a (111)-oriented Ge1 Li4 O4 surface [Cmcm] (terminated by Li over O and 2 Li, from the bulk band edges) was studied in DFT (r2SCAN), where its IP equals 5.17 eV.
Within hybrid DFT (HSE06), a (10-2)-oriented Ba1 F7 Fe1 Mn1 surface [P21/c] (terminated by F over F, F and F, from the bulk band edges) is found to have an IP of 7.17 eV.
Within r²SCAN+rVV10, a (210)-oriented ordered CdTe0.25Se0.75 surface [P-43m] (terminated by Se (out of TeSe) over Cd, half a plane of Se and Cd, from the bulk band edges) is found to have an IP of 6.39 eV.
The (10-10) surface of RbYTe2 [P63/mmc] (ending in Rb (out of RbTe2) over 2 Te (out of RbTe2) and 2 Y, from the bulk band edges) was studied in r²SCAN+rVV10, where its IP equals 4.23 eV.
Within DFT (r2SCAN), a (311)-oriented rock-salt ZnO surface (terminated by half a plane of O over Zn, from the bulk band edges) is found to have an IP of 5.96 eV. Experiment gives ZnO (P63mc) an ionisation energy of 8 eV (approximate).
a (011)-oriented F5 Mn1 surface [P21] (terminated by F over F and F, from the bulk band edges) was studied in hybrid DFT (HSE06) (remark: The electron affinity lies outside the usual range, so it may be wrong), where its IP equals 11.46 eV.
The (010) surface of BaMn3(P2O7)2 [P21/c] (ending in O (out of MnO3) over PO, O, MnO2 (out of MnO3) and O, from the bulk band edges) was studied in r²SCAN+U, where its IP equals 7.56 eV.
a (001)-oriented Ca1 Ge1 Li2 O4 surface [I-42m] (terminated by half a plane of Li over 2 O, from the bulk band edges) was studied in DFT (r2SCAN), where its IP equals 5.34 eV.
Within DFT (r2SCAN), a (010)-oriented Cl2 Mg1 O8 surface [P21/c] (terminated by O over Cl and O, from the bulk band edges) is found to have an IP of 9.98 eV.
a (20-1)-oriented C10H14N2O8P2Zn2 surface [P21/c] (terminated by H (out of C2H) over O (out of CH2O2), H (out of HNO), P (out of CP), HO (out of ZnCH3O), ZnCH2 (out of ZnCH3O), C (out of CP), NO (out of HNO), CH2O (out of CH2O2), C2H, 2 C (out of C2H) and CH2O2, from the bulk band edges) was studied in r²SCAN+rVV10, where its IP equals 6.85 eV.
a (10-10)-oriented wurtzite GaP surface (terminated by GaP over GaP, from the bulk band edges) was studied in hybrid DFT (HSE06), where its IP equals 5.61 eV. When GaP (F-43m) is measured, the ionisation energy is 6.01 eV.
Within hybrid DFT (HSE06), the (001) surface of TlCdBr3 [Pnma] (ending in Br over Tl, from the bulk band edges) is found to have an IP of 6.57 eV.
The (010) face of metavariscite (AlPO4·2H2O) (terminated by H over O and OH, from the bulk band edges) was studied in hybrid DFT (HSE06), where its IP equals 8.71 eV.
The (201) face of stibnite (Sb2S3) (terminated by 2 Sb over 2 S, 2 S, S (out of SbS), Sb (out of SbS), Sb, half a plane of S and 2 S, from the bulk band edges) was studied in hybrid DFT (HSE06), where its IP equals 5.97 eV.
a (001)-oriented C13H14Cl2N2Pb surface [P21/m] (terminated by Cl over 2 H, from the bulk band edges) was studied in r²SCAN+rVV10, where its IP equals 5.82 eV.
Within hybrid DFT (HSE06), a (100)-oriented ordered Hg0.25Cd0.75Te surface [P-4m2] (terminated by HgCdTe2 over Cd2Te2, from the bulk band edges) is found to have an IP of 5.64 eV.